Computed values

Formula & Symmetry & Case & Functional & Remark & Result \\
\hline
MgAgSb (magnesium silver antimonide) & I-4m2 & neutral Ag on the Mg site, under +1.2% of biaxial strain in the (001) plane, 24-atom cell & DFT (LDA) & - & DOS within ~0.4 eV of E_F 0.196 states/eV per atom \\
CaMgF4 & Cmmm & (010) surface plane, 7.1 Å film & HSE06@PBE & - & E_vac − E_VBM 10.4 eV \\
TiSi2O6 & C222 & - & LAK & doubtful: it includes the strain energy of another functional's geometry & formation energy -3.1 eV atom⁻¹ \\
Pd (palladium) & - & (111)-oriented slab, about 9 Å thick, with Co for the outermost Pd & DFT-PBE & - & DOS within ~0.2 eV of E_F 1.372 states/eV per atom; spin polarisation in the vicinity of the Fermi level -78.67 %; maximum local spin moment 2.021 μ_B \\
PtCuAl3 & P3m1 & Ag substituting for Pt, under +2% of biaxial strain in the (0001) plane, 1 in 9 & DFT-r2SCAN & - & ΔE_sub 2.9 eV \\
ZnSiN2 & P3m1 & - & DFT-PBE & - & m_h* (harmonic average over directions) 0.589 m_0; polycrystalline shear modulus in the Voigt-Reuss-Hill approximation 91.50 GPa; E_VRH 232.4 GPa; c11 300.9 GPa; c12 114.5 GPa \\
SiGe & P1 & neutral vacant Si site (site 4 of 6), 24-atom cell & DFT-HSE06 & doubtful: the step to a band edge, which was taken from another method's bands, may not hold here & calculated HOMO-LUMO gap 0.000 eV \\
Ge5STe4 & Cm & (010) surface plane, 6.2 Å film & DFT (LDA) & - & E_vac − E_VBM 5.2 eV \\